Computed values

As measured, SnO2 (P42/mnm) has an ionisation energy of 8.6 eV. HSE12 predicts that the (101) surface of rutile SnO2 (P42/mnm) (8.0 Å film) has an ionization potential of 8.6 eV.
GW (G0W0 from PBE) gives a Zn atom occupying a Cd lattice site (3-fold site) in rhombohedral Cd2InO6Sb (R3) (1-in-6 replacement) a theoretical widest gap near the Fermi level of 1.954 eV and a theoretical gap between filled and empty levels of 1.954 eV.